Computed values

Ba–O in 400 nm of Ga18In18N36, doped to 1e17 cm⁻³ was studied in HSE06 with charge correction, band edges from PBE+U corrected to HSE06, where its trap energy ET − EV equals 0.6862 eV.
Within HSE06 with charge correction, and PBE+U band edges corrected to HSE06, As in Al10Ga26N36 is found to have a trap energy ET − EV of 0.7454 eV and a PL energy of 2.76 eV.
Ca–P in 8 nm of Ga19In17N36 was studied in HSE06 with charge correction, with the valence edge from PBE+U shifted to HSE06, where its trap energy ET − EV equals 0.8054 eV.
Within VASP (HSE06 on PBE+U geometries), C–Si in Al6Ga30N36 is found to have a trap energy ET − EV of 0.4857 eV, a hole capture barrier ΔEb of 0.000566 eV, a PL energy of 2.68 eV and a radiative Cn of 3.64 10⁻¹³ cm³/s.
the Li–O complex in Al9Ga27N36 was studied in VASP (PBE+U), where its trap energy ET − EV equals 1.065 eV, its DLTS peak position equals 451 K, its PL energy equals 2.11 eV and its radiative Cn equals 0.146 10⁻¹³ cm³/s.
C–Si in Al12Ga24N36 was studied in VASP (PBE+U), where its trap energy ET − EV equals 0.5569 eV, its hole capture barrier ΔEb equals 0.0113 eV and its log10(cp) equals -6.61 cm³/s.
the Ba impurity in a 30 nm Al4Ga18In14N36 layer was studied in VASP (PBE+U), where its trap energy ET − EV equals 1.038 eV, its capture barrier for electrons equals 0.210 eV, its log10 of the Shockley–Read–Hall lifetime equals -7.53 s and its log10 of the IQE at an injection current density of 10 A/cm² equals 0.216 %.
Within VASP (PBE+U), the Sr impurity in a 30 nm Ga18In18N36 layer is found to have a trap energy ET − EV of 0.7751 eV, a capture barrier for electrons of 0.103 eV, a log10 of the Shockley–Read–Hall lifetime of -8.89 s and an IQE at J = 1000 A/cm² of 2.82 %.
the Li–O center in Al1Ga19In16N36 (layer thickness 20 nm) was studied in VASP (HSE06 on PBE+U geometries), where its trap energy ET − EV equals 0.7459 eV, its capture barrier for electrons equals 0.105 eV, its log10 of the Shockley–Read–Hall lifetime equals -8.20 s and its log10 of the IQE at an injection current density of 10 A/cm² equals -1.28 %.
AlN doped with arsenic was studied in VASP (HSE06 on PBE+U geometries), where its trap energy ET − EV equals 1.236 eV, its log10(cp) equals -10.6 cm³/s and its radiative Cn equals 3.27 10⁻¹³ cm³/s.
Within VASP (HSE06 on PBE+U geometries), the Ba impurity in a 10 nm Al9Ga11In16N36 layer is found to have a trap energy ET − EV of 1.172 eV, a log10 of the Shockley–Read–Hall lifetime of -8.48 s and a log10 of the IQE at an injection current density of 10 A/cm² of -0.0479 %.
Ba in 10 nm of Ga21In15N36 was studied in VASP (PBE+U), where its trap energy ET − EV equals 0.9892 eV, its capture barrier for electrons equals 0.0931 eV, its log10 of the Shockley–Read–Hall lifetime equals -9.04 s and its IQE at J = 1000 A/cm² equals 4.41 %.
the Sr impurity in a 5 nm Ga19In17N36 layer was studied in HSE06 with charge correction, with the valence edge from PBE+U shifted to HSE06, where its trap energy ET − EV equals 0.7970 eV.
GaN doped with calcium was studied in VASP (PBE), where its trap energy ET − EV equals 0.3835 eV, its hole capture barrier ΔEb equals 0.0500 eV, its DLTS peak position equals 171 K and its radiative Cn equals 1.55 10⁻¹³ cm³/s.
the Li–O complex in AlN was studied in VASP (PBE+U), where its trap energy ET − EV equals 1.341 eV, its log10(cp) equals -6.40 cm³/s and its PL energy equals 3.55 eV.
Within VASP (HSE06 on PBE+U geometries), the Sb–Mg complex in Al6Ga30N36 is found to have a trap energy ET − EV of 2.101 eV, a DLTS peak position of 1770 K, a PL energy of 1.17 eV and a radiative Cn of 0.223 10⁻¹³ cm³/s.
Al5Ga31N36 doped with carbon was studied in HSE06 with charge correction, and PBE+U band edges corrected to HSE06, where its trap energy ET − EV equals 1.036 eV and its PL energy equals 2.10 eV.
C in Al21Ga9In6N36 was studied in VASP (PBE+U), where its trap energy ET − EV equals 1.199 eV, its log10(cp) equals -11.1 cm³/s, its DLTS peak position equals 686 K and its radiative Cn equals 0.223 10⁻¹³ cm³/s.
the Be impurity in a 25 nm Ga17In19N36 layer was studied in VASP (PBE+U), where its trap energy ET − EV equals 0.6974 eV, its log10 of the Shockley–Read–Hall lifetime equals -9.60 s and its log10 of the IQE at an injection current density of 10 A/cm² equals -2.87 %.
the Na–S complex in Al32In4N36 was studied in HSE06 with charge correction, and PBE+U band edges corrected to HSE06, where its trap energy ET − EV equals 1.576 eV.
the Ba–O center in Ga17In19N36 (layer thickness 20 nm) was studied in VASP (HSE06 on PBE+U geometries), where its trap energy ET − EV equals 0.6745 eV, its capture barrier for electrons equals 0.0922 eV and its log10 of the IQE at an injection current density of 10 A/cm² equals -2.99 %.
Within VASP (HSE06 on PBE+U geometries), the Ba–O complex in AlN is found to have a trap energy ET − EV of 1.365 eV, a log10(cp) of -11.1 cm³/s and a radiative Cn of 2.54 10⁻¹³ cm³/s.
Within HSE06 with charge correction, and PBE+U band edges corrected to HSE06, Al18Ga18N36 doped with barium is found to have a trap energy ET − EV of 1.590 eV.
the Be impurity in a 10 nm Ga23In13N36 layer was studied in VASP (HSE06 on PBE+U geometries), where its trap energy ET − EV equals 0.7425 eV, its capture barrier for electrons equals 0.196 eV, its log10 of the Shockley–Read–Hall lifetime equals -8.28 s and its IQE at J = 1000 A/cm² equals 33.6 %.